compound  symmetry  case  theory  remark  result
amorphous indium gallium zinc oxide with an atomic ratio of In:Ga:Zn = 5:1:3  -  O atom (bonded to 1 In, 1 Ga and 2 Zn; 1.98 Å from the defect) at an O vacancy (charge +2; the missing O was bonded to 2 In and 2 Zn; nearest metals Zn at 1.8 Å, Zn at 2.0 Å, In at 2.4 Å, In at 2.4 Å and Ga at 3.1 Å)  LAK on r2SCAN geometries  such values missed their lab check; a learned potential made the glass; includes a lasting rearrangement of the glass  quadrupole coupling C_Q of ¹⁷O -1.84 MHz
boron nitride (BN)  -  primary knock-on nitrogen atom, h-BN structure, bonded to 3 B, 192-atom cell, 0 K, r2SCAN+rVV10 lattice parameters, PKA direction [0.16 -1 0.84 0.47] in four-index notation, 60° off-bond, 1.0 Å impact parameter on the N atom 4.2 Å ahead  r2SCAN molecular dynamics  not checked against measurements  energy stored in the relaxed damage (after a recoil of 24.8 eV) 10.91 eV
Q³ α-cristobalite SiO2(101) surface (4.9 SiOH nm⁻²)  -  band of the bend of OH bonded to Hf (the lower in wavenumber of 2 such; one mode per cell) at the reacting site after the step O-Hf(NEtMe)(OH)2* + H2O → O-Hf(OH)3* + HNEtMe (earlier: Hf(NEtMe)4 binds at O-H and loses NEtMe as HNEtMe, then H2O replaces the grafted group's NEtMe with OH, releasing HNEtMe (twice)), A_cell = 1.6 nm²  r2SCAN+rVV10  not checked against measurements; the product may have lower forms; less sure, as it couples to atoms that were held  infrared intensity (per cell, field normal to the surface) 0.8 km/mol
indium zinc oxide (amorphous, 1 In per 2 Zn)  -  Zn atom (bonded to 4 O; 3.54 Å from the defect) at an O vacancy holding two H (charge 0; as two H on metals; the missing O was bonded to 1 In and 3 Zn; nearest metals Zn at 1.9 Å, Zn at 2.0 Å, In at 2.1 Å, Zn at 2.7 Å and Zn at 2.9 Å)  LAK on r2SCAN geometries  such values missed their lab check; a learned potential made the glass  quadrupole coupling C_Q of ⁶⁷Zn 34.9 MHz
vapor-phase ligand metathesis of HfF4 with BBr3 giving HfBrF3 and BBr2F  -  -  PW6B95-D3(BJ)//ωB97X-D3(BJ)  not checked against measurements; part of the path wasn't followed, so the barrier may be higher  transition-state enthalpy at 298 K (relative to the separated reactants, singlet path) -8.8 kJ/mol
rhombohedral LaAlO3  R-3c  Zn on Al's site, in its lowest form at each charge  DD-r2SCAN  rough, as the host's stress is far from linear; the supercell may bias an open shell's anisotropy; not checked against measurements  lowest principal value of the elastic dipole (positive if it expands the crystal) (charge 0) 5.3 eV; middle principal value of the elastic dipole (positive if it expands the crystal) (charge 0) 13.4 eV; highest principal value of the elastic dipole (positive if it expands the crystal) (charge 0) 15.9 eV
the (110) surface of α-PbO2-type (Pbcn) GeO2  -  with water at a chemical potential of -1.5 eV from a free molecule's energy at 0 K, lowest termination found  r2SCAN+rVV10  not checked against measurements  water coverage 6.1 H2O per nm²
indium gallium oxide (amorphous, 1 In per 5 Ga)  -  O atom (bonded to 3 Ga; 2.97 Å from the defect) at an O vacancy (charge 0; the missing O was bonded to 3 Ga; nearest metals Ga at 1.5 Å, Ga at 1.6 Å, Ga at 2.1 Å, Ga at 3.3 Å and Ga at 3.4 Å)  DFT (r2SCAN)  not checked against measurements; a learned potential made the glass; with the core hole its sign may differ  initial-state O 1s binding-energy shift (relative to its element's mean in the defect-free film) 0.10 eV; initial-state O 1s binding-energy shift (relative to the same atom without the defect) -0.22 eV